DFT results

Within DFT (r2SCAN), ScRuZn2 in I4/mmm (on the lattice of YRuZn2) is found to have a basal-plane ρe-ph at room temperature of 20.43 μΩ cm, a phonon-induced electrical resistivity in the c direction at room temperature of 37.94 μΩ cm, an electron-phonon coupling parameter of 0.441 and a conduction-electron mean free path at room temperature of 5.653 nm.
Within DFT (r2SCAN), WGeSi in I4mm is found to have a basal-plane ρe-ph at room temperature of 17.68 μΩ cm, a phonon-induced electrical resistivity in the c direction at room temperature of 11.42 μΩ cm, an electron-phonon coupling parameter of 0.102 and a conduction-electron mean free path at room temperature of 34.99 nm.
Within DFT (r2SCAN), Mg6IrAg2 in P-3m1 (in the Mg6IrRh2 lattice) is found to have a basal-plane ρe-ph at room temperature of 5.924 μΩ cm, a phonon-induced electrical resistivity in the c direction at room temperature of 7.518 μΩ cm, an electron-phonon coupling parameter of 0.221 and a conduction-electron mean free path at room temperature of 19.75 nm.
InLa2Zn3Al4 in P-4m2 was studied in DFT (r2SCAN), where its basal-plane ρe-ph at room temperature equals 15.04 μΩ cm, its phonon-induced electrical resistivity in the c direction at room temperature equals 31.07 μΩ cm, its electron-phonon coupling parameter equals 0.226 and its conduction-electron mean free path at room temperature equals 15.50 nm.
Within DFT (r2SCAN), TaAlW6 in P4/mmm is found to have a basal-plane ρe-ph at room temperature of 30.13 μΩ cm, a phonon-induced electrical resistivity in the c direction at room temperature of 26.93 μΩ cm, an electron-phonon coupling parameter of 0.601 and a conduction-electron mean free path at room temperature of 4.754 nm.
Zr4CN2 in I4/mmm was studied in DFT (r2SCAN), where its basal-plane ρe-ph at room temperature equals 44.07 μΩ cm, its phonon-induced electrical resistivity in the c direction at room temperature equals 40.10 μΩ cm, its electron-phonon coupling parameter equals 0.709 and its conduction-electron mean free path at room temperature equals 3.169 nm.
Within DFT (r2SCAN), Y3C in R-3c (on the lattice of Y3O) (remark: doubtful) is found to have a basal-plane ρe-ph at room temperature of 258.5 μΩ cm, a phonon-induced electrical resistivity in the c direction at room temperature of 226.9 μΩ cm, an electron-phonon coupling parameter of 1.346 and a conduction-electron mean free path at room temperature of 0.911 nm.
HfZrCdAg in P4mm was studied in DFT (r2SCAN), where its basal-plane ρe-ph at room temperature equals 18.32 μΩ cm, its phonon-induced electrical resistivity in the c direction at room temperature equals 17.90 μΩ cm, its electron-phonon coupling parameter equals 0.244 and its conduction-electron mean free path at room temperature equals 11.49 nm.
RuRhGa2 in P4/mmm was studied in DFT (r2SCAN), where its basal-plane ρe-ph at room temperature equals 5.300 μΩ cm, its phonon-induced electrical resistivity in the c direction at room temperature equals 6.332 μΩ cm, its electron-phonon coupling parameter equals 0.180 and its conduction-electron mean free path at room temperature equals 22.31 nm.
Within DFT-PBEsol, Hf2V3Cu in R-3m (remark: doubtful) is found to have a basal-plane ρe-ph at room temperature of 78.74 μΩ cm, a phonon-induced electrical resistivity in the c direction at room temperature of 97.66 μΩ cm, an electron-phonon coupling parameter of 0.970 and a conduction-electron mean free path at room temperature of 1.391 nm.
ScRhZn2 in I4/mmm (on the lattice of ScRhCu2) was studied in DFT-PBEsol, where its basal-plane ρe-ph at room temperature equals 13.15 μΩ cm, its phonon-induced electrical resistivity in the c direction at room temperature equals 15.53 μΩ cm, its electron-phonon coupling parameter equals 0.310 and its conduction-electron mean free path at room temperature equals 10.11 nm.
Zr3AlCN in P-3m1 was studied in DFT (r2SCAN), where its basal-plane ρe-ph at room temperature equals 46.67 μΩ cm, its phonon-induced electrical resistivity in the c direction at room temperature equals 230.6 μΩ cm, its electron-phonon coupling parameter equals 0.541 and its conduction-electron mean free path at room temperature equals 4.835 nm.
Within DFT-PBEsol, PtAu in P4/nmm (4/4 superlattice) is found to have a basal-plane ρe-ph at room temperature of 9.480 μΩ cm, a phonon-induced electrical resistivity in the c direction at room temperature of 13.82 μΩ cm, an electron-phonon coupling parameter of 0.358 and a conduction-electron mean free path at room temperature of 11.21 nm. In the lab, Au0.5Pt0.5 (alloy) shows a resistivity of 43.5 μΩ cm (quenched single-phase solid solution, approximate maximum near 50% Au).
Within DFT-PBEsol, PdNiAgIn2 in P3m1 (under 8 GPa) is found to have a basal-plane ρe-ph at room temperature of 7.465 μΩ cm, a phonon-induced electrical resistivity in the c direction at room temperature of 13.77 μΩ cm, an electron-phonon coupling parameter of 0.336 and a conduction-electron mean free path at room temperature of 11.21 nm.
Within DFT (r2SCAN), CaCu2GaSi in I4mm is found to have a basal-plane ρe-ph at room temperature of 16.78 μΩ cm, a phonon-induced electrical resistivity in the c direction at room temperature of 10.74 μΩ cm, an electron-phonon coupling parameter of 0.463 and a conduction-electron mean free path at room temperature of 8.111 nm.
Within DFT-PBEsol, NbO in Pm-3m (-1% uniaxial strain along [111]) is found to have a basal-plane ρe-ph at room temperature of 14.55 μΩ cm, a phonon-induced electrical resistivity in the c direction at room temperature of 14.39 μΩ cm, an electron-phonon coupling parameter of 0.465 and a conduction-electron mean free path at room temperature of 9.204 nm. As measured, unstrained NbO (Pm-3m) has a resistivity of 20 μΩ cm (300 K, approximate, NbOx with x 0.98 to 1.02).